At the r²SCAN level, CsNb6O5(BO3)2 (P-3m1) shows a formation energy from the elements of -2.4 eV atom⁻¹.

According to r²SCAN, LiMnO4 (Cmcm) has a formation energy from the elements of -1.5 eV atom⁻¹.

According to r2SCAN+rVV10, GeSb2Te5 (Pnma) has a formation energy from the elements of 0.0 eV atom⁻¹.

According to r²SCAN, ScHfZn4 (F-43m) has a formation energy from the elements of -0.3 eV atom⁻¹.

At the r²SCAN level, Ca4NiHf3O12 (P-1) shows a formation energy from the elements of -3.2 eV atom⁻¹.

At the r²SCAN level, Ti3Au2C2 (R-3m) shows a formation energy from the elements of -0.7 eV atom⁻¹.

According to r²SCAN, diiron phosphide (R-3m) has a formation energy from the elements of -0.2 eV atom⁻¹. As measured, Fe2P (P-62m) has a formation enthalpy of -160.2 kJ/mol (298 K).

According to DFT-LDA, LaPt3Se4 (Pm-3n) has a formation energy from the elements of -0.8 eV atom⁻¹.

According to r²SCAN, Sr5O4Te (Cmcm) has a formation energy from the elements of -2.7 eV atom⁻¹.

According to r2SCAN+rVV10, Li2Ti5B12 (R-3m) has a formation energy from the elements of -0.9 eV atom⁻¹.

According to r²SCAN, Li2Be8C3N2 (R-3m) has a formation energy from the elements of -0.6 eV atom⁻¹.

According to r²SCAN, CaHf2ZrN4 (P63/mmc) has a formation energy from the elements of -1.9 eV atom⁻¹.